compound, case, functional, remark, E_a (relative to the adsorbed state) [eV]
α-cristobalite SiO2(101) with 4.9 Q3 silanols (single Si-OH) per nm², "reaction O-Zr(NMe2)3* + O3 → O-Zr(NMe2)2(NMeCH2-OOOH)* (oxidant's insertion; following O-H* + Zr(NMe2)4 → O-Zr(NMe2)3* + HNMe2; the grafted Zr is bonded to one O and one OH of the surface), 1.63 nm² simulation cell", RPBE//r2SCAN+rVV10, not checked against measurements; a higher saddle may lie on the way; a lower path may exist; a spin crossing wasn't calculated; an electron probably moves on adsorption; its electronic state is in doubt; one determinant describes ozone poorly; other bonds change too; the starting surface has a lower form; the surface has already gained unpaired spins, 0.74